{"compound": "3C-SiC", "system": "substitutional K impurity at the C site, charge state +3, free-carrier scattering neglected", "method": "PBEsol (partly with r2SCAN force constants) + T-matrix and Boltzmann transport", "remark": "the same calculation in r2SCAN missed its lab check on dopants that give free carriers; the defect's scattering is probably a little low; may not be converged in the phonon mesh; rough, as it's largely extrapolated to long waves; from a small supercell, whose images affect the defect strongly", "phonon thermal conductivity at 300 K and a defect density of 1 × 10²¹ cm⁻³ [W/(m·K)]": 63.2}
{"compound": "ZnInGaO4 (zinc indium gallium oxide)", "space_group": "No. 160", "system": "substitutional Fe impurity at the In site, ordered cell, q = +2, 3 unpaired spins, no phonon-electron scattering, n_def = 1e20 cm⁻³, isotropic average", "method": "PBEsol (partly with r2SCAN force constants) + T-matrix and Boltzmann transport", "remark": "the same calculation in r2SCAN missed its lab check on dopants that give free carriers; the defect's scattering is probably a little low; leaves out scattering by the defect's spin or reorientation; the change in the bonds probably reaches beyond the atoms calculated; the real, disordered material conducts heat much less well", "lattice thermal conductivity κ_L at 300 K including only the force-constant perturbation of the defect [W/(m·K)]": 18.7}